DFT results

KMgBi (P4/nmm), (100) surface, 12.2 Å film
functional: HSE06@PBE
E_vac − E_VBM: 3.83 eV

WMoTe4 (Cm), sheet, 1 layer
functional: optB88-vdW
remark: doubtful: it includes the strain energy of another functional's geometry
ΔEf: -0.01 eV atom⁻¹